Calculated properties

formula; symmetry; case; theory; volume strain εV [%]
Sb2PI; P3m1; at 6 GPa; r2SCAN+D3(BJ); -11.20
tetragonal SbAlO3; P4mm; at 2 GPa; rev-vdW-DF2; -1.817
Mg5Zn3S8; R3m; at 10 GPa; DFT-PBE; -9.871
hexagonal ordered Mg0.5Zn0.5Se; P63mc; at 2 GPa; DFT (LDA); -3.083